| Formula | Space group | System | Theory | Remark | Result |
|---|---|---|---|---|---|
| low-cristobalite SiO2(101) covered with OCH3 at an areal density of 4.9 nm⁻² | - | surface C atom (bonded to 3 H, and to N of the adsorbate; 0.5 Å above the adsorbate-free surface's top heavy atom) beside reacted aniline (split into C7H9N (with CH3 from the slab, with no bond to the surface) and H (on O)), areal coverage of 0.61 per square nanometer | r²SCAN on r²SCAN+rVV10 geometries | other products may be lower | net Bader charge of the carbon atom in the ground state 0.37 e; Bader charge on C in the core-hole state, including the charge of the hole -0.75 e |
| monoclinic BiSbTe3 | #10 | Pd substituting for Sb (PdSb), ordered phase of the alloy | DD-RSH-CAM | a further charge may be stable; this method missed its lab check | highest stable defect charge state 0.00 e |
| indium gallium oxide (amorphous, 1 In per 1 Ga) | - | In atom (bonded to 6 O; 3.99 Å from the defect) at interstitial H (charge -1; as H on metal; nearest metals Ga at 1.7 Å, In at 1.9 Å, Ga at 2.9 Å, Ga at 3.0 Å and In at 3.5 Å) | DFT (r2SCAN) | not checked against measurements; a learned potential made the glass; usually not the lowest form at this charge; without the cell's charged background, about 0.2 eV higher per unit of positive charge; with the core hole its sign may differ | In 1s XPS binding energy shift (initial-state approximation) referenced to the mean of all In sites in the defect-free film -0.25 eV; initial-state ΔBE(In 1s) vs. the same atom without the defect -0.03 eV |
| 4H-SiC | - | complex of As substituting for Si and vanadium substituting for Si, 4H polytype, charge +1, spin 1/2, on the hexagonal site of Si and the quasi-cubic site of Si, about Cs symmetry, nucleus: Si with 4 C at 1.86 to 1.89 Å, 3.11 Å from the atom with the most spin, mean of 2 alike | DD-PBE0 on HSE06 geometries | - | integrated spin magnetization in the atom's Voronoi volume 0.009 electrons |
| perovskite-type BaZrO3 co-doped on the Zr sublattice with 1 Zn and 2 Nb per 8 formula units | - | stress-free P4/m structure, most stable ordering found, pseudocubic frame with a ≤ b ≤ c | DFT (PBEsol) | not checked against measurements | a-axis length 4.133 Å; b lattice parameter 4.147 Å; cell length c 4.147 Å; V per formula unit 71.06 Å³; ⟨B–X–B⟩ angle (B = octahedral cation, X = bridging anion) 175.2 degrees |
| diffusion of the pair of substitutional W and a vacancy on Si sites along the (113) twin boundary in C54 TiSi2 | - | with a the shortest axis and c the longest | DFT (r2SCAN) | not checked against measurements | defect segregation energy with respect to bulk TiSi2 (negative = bound) -3.29 eV |
| pristine (-111) facet of m-HfO2 | - | Ta atom (bonded to 5 Cl, and to O of the surface) of intact adsorbed TaCl5, areal coverage of 0.76 per square nanometer | PBEsol ΔSCF on r²SCAN+rVV10 geometries | its lab check passed, but had no case like this; its calibration, in a metal, may not carry over; less sure for a transition metal in a compound | binding energy E_b of the tantalum 4f7/2 level with respect to the vacuum level of the surface without adsorbates (calibrated to one measured line) 31.45 eV |
| OH-terminated a-InGaZnO4, reconstructed, then dosed with HF at 3.4 nm⁻² | - | recoil ejection of ZnF from the surface, ZnF (bridging ligands included) given a 8.927 eV kick normal to and out of the surface, 3 Zn-O and 1 F-Zn bonds to the surface, Zn lying 1.29 Å below the top atom, 1.16 nm² lateral cell, 0 K, one MD run, desorbing fragment = kicked atoms with retained ligands, minus any fragments that broke loose | r²SCAN molecular dynamics | may be off, as the trajectory didn't conserve energy well; a learned potential made the glass | rise of the departing fragment at 119.8 fs 3.52 Å; rise of the departing fragment at 154.3 fs 4.01 Å; rise of the departing fragment at 203.78 fs 4.50 Å |
| zinc-blende GaAs | F-43m | interstitial Ir, in its lowest form at each charge | hybrid DFT (HSE06) | the spin is unsure | ΔE^f (q = +1, E_F = E_v, hydrostatic, ΔV/V_0 = -1.5%) 132 meV; ΔE^f (q = +1, E_F = E_v, hydrostatic, ΔV/V_0 = +1.5%) -126 meV; formation energy shift for q = +1 at E_F = E_V under -2% in-plane biaxial strain on (001), energetically preferred orientation 164 meV; formation energy shift for q = +1 at E_F = E_V under +2% in-plane biaxial strain on (001), energetically preferred orientation -140 meV; formation energy at -1% strain under [110] uniaxial stress relative to the unstrained crystal, charge state +1, energetically most favourable orientation, Fermi level at the valence band maximum 52 meV; formation energy at +1% strain under [110] uniaxial stress relative to the unstrained crystal, charge state +1, energetically most favourable orientation, Fermi level at the valence band maximum -58 meV |
| indium zinc oxide (amorphous, 1 In per 2 Zn) | - | O atom (bonded to 2 In and 2 Zn; 2.81 Å from the defect) at an O vacancy with one H 3.9 Å away (charge -1; as H on metal; the missing O was bonded to 1 In and 3 Zn; the metals nearest to the vacant site are In at 1.7 Å, Zn at 1.8 Å, In at 2.4 Å, In at 2.5 Å and Zn at 3.2 Å) | DFT (r2SCAN) | not checked against measurements; a learned potential made the glass; it may ionize in a larger cell; metals trap two of the electrons, and in HSE06 such forms are almost never as stable as charge +1; includes a lasting rearrangement of the glass; without the cell's charged background, about 0.2 eV higher per unit of positive charge; with the core hole its sign may differ | O 1s XPS binding energy shift (initial-state approximation) referenced to the mean of all O sites in the defect-free film 0.11 eV; initial-state ΔBE(O 1s) vs. the same atom without the defect 0.06 eV |
| reaction MoH2Cp2* → MoH2(cyclo[CCHCHCHCH])(Cp)* + H* on Mo(321) precovered with 1.8 (Cp) per nm² | - | simulation cell of 1.67 nm² in the surface plane | harmonic transition-state theory on RPBE//rev-vdW-DF2 | an adsorbate's ring lies on the surface, and has nearly left its metal; an adsorbed state may be short-lived; it may split as it lands; may be too fast, as any rise to the separated fragments isn't counted | log10 k_fwd (s⁻¹) at 200 °C 4.6; log10 k_fwd (s⁻¹) at 300 °C 5.9; log10 k_fwd (s⁻¹) at 400 °C 6.8 |
| SiHClF2 + HF → SiHF3 + HCl TS (protolysis, gas phase) | - | along the singlet reaction coordinate | ωB97X-D3(BJ) | - | breaking Si–Cl bond length 2.33 Å; Mayer bond index of the breaking Si···Cl bond 0.74; breaking H–F bond length 1.05 Å; Mayer bond index of the breaking H···F bond 0.60; d(Si–F) of the forming bond 1.88 Å; BO_Mayer(Si–F) of the forming bond 0.59 |